{"compound": "monoclinic WTeO₆", "space_group": "P2/m", "method": "PBEsol", "remark": "doubtful", "orientationally averaged effective hole mass (harmonic average) [m_0]": 1.613}
{"compound": "orthorhombic ordered MgSe₀.₁₂₅Te₀.₈₇₅", "space_group": "Pmm2", "system": "under uniaxial strain of +4.5% in the [010] direction, other dimensions fixed", "method": "SCAN", "orientationally averaged effective hole mass (harmonic average) [m_0]": 0.492, "E_strained − E_unstrained [meV/atom]": 12.01, "uniaxial stress (tension positive) [GPa]": 2.595}
{"compound": "C6H4N2O4", "space_group": "P21/c", "system": "at 3 GPa", "method": "SCAN+rVV10", "remark": "doubtful", "orientationally averaged effective hole mass (harmonic average) [m_0]": 2.760}
{"compound": "orthorhombic In₄AlP₄Sb", "space_group": "Imm2", "method": "PBEsol", "remark": "doubtful: the gap is so narrow that the bands may be inverted", "orientationally averaged effective hole mass (harmonic average) [m_0]": 0.106}
{"compound": "rhombohedral AlB₆As₇", "space_group": "R3", "method": "TASK", "orientationally averaged effective hole mass (harmonic average) [m_0]": 0.206}
{"compound": "Sn3Si7", "space_group": "Cm", "method": "r2SCAN", "orientationally averaged effective hole mass (harmonic average) [m_0]": 0.166}
{"compound": "BaSr2GaO4F", "space_group": "I4/mcm", "method": "r2SCAN", "remark": "doubtful", "orientationally averaged effective hole mass (harmonic average) [m_0]": 2.359}
{"compound": "rhombohedral ordered PbS₀.₂₅Te₀.₇₅", "space_group": "R3̄m", "system": "under biaxial strain of +3% in the (0001) plane, other dimensions fixed", "method": "r2SCAN", "remark": "doubtful", "orientationally averaged effective hole mass (harmonic average) [m_0]": 0.210}
{"compound": "monoclinic C₂N₄O₄Se₃", "space_group": "C2/c", "method": "rVV10", "orientationally averaged effective hole mass (harmonic average) [m_0]": 2.281}
{"compound": "C30H12O4", "space_group": "P-1", "method": "rVV10", "orientationally averaged effective hole mass (harmonic average) [m_0]": 1.975}
{"compound": "ScN", "space_group": "P42/mnm", "method": "mTASK", "orientationally averaged effective hole mass (harmonic average) [m_0]": 1.905}
{"compound": "cubic BeHg₃S₄", "space_group": "P4̄3m", "system": "pressure: 2 GPa", "method": "rSCAN", "orientationally averaged effective hole mass (harmonic average) [m_0]": 0.854, "median photon energy of the optical transitions [eV]": 4.954}